{"formula": "SrPt2Si2", "sg": "P4/nmm", "case": "no spin", "xc": "r2SCAN", "D_calc [g cm⁻³]": 9.68, "E_coh per atom [eV per atom]": 5.47, "electronic DOS g(E_F) [per eV per atom]": 0.41}
{"formula": "Ba3Al2Ge3", "sg": "Cmcm", "xc": "r2SCAN", "D_calc [g cm⁻³]": 4.44, "E_coh per atom [eV per atom]": 3.68, "electronic DOS g(E_F) [per eV per atom]": 0.20}
{"formula": "V2TaH2", "sg": "P-6m2, #187", "xc": "r2SCAN", "average volume per atom [Å³ per atom]": 10}
{"formula": "V3TiLi2O8", "sg": "R-3m, #166", "xc": "r2SCAN", "average volume per atom [Å³ per atom]": 10}
{"formula": "Be3MgC2", "sg": "P4/nmm, #129", "xc": "r2SCAN+rVV10", "net magnetization [μB per atom]": 0.0}
{"formula": "RbLi2YF6", "sg": "P4/mmm", "xc": "r2SCAN", "bulk modulus B [GPa]": 77}
{"formula": "Lu3HfN4", "sg": "Pm-3m", "xc": "r2SCAN", "ΔE_f [eV per atom]": -2.0}
{"formula": "FeOHCl2", "sg": "P1, #1", "xc": "r2SCAN+rVV10", "ΔE_f [eV per atom]": -1.2}
{"formula": "Cs2TeO3", "sg": "P321, #150", "xc": "HSE06", "calculated minimum direct band gap [eV]": 4.86}
{"formula": "4H-SrMnO3", "sg": "P63/mmc", "xc": "r2SCAN+rVV10", "ΔE_f [eV per atom]": -2.7}
{"formula": "VSiF6", "sg": "P-31c, #163", "xc": "r2SCAN+U", "average volume per atom [Å³ per atom]": 11}
{"formula": "LuBi(BO3)2", "sg": "P-1", "xc": "r2SCAN", "average volume per atom [Å³ per atom]": 12}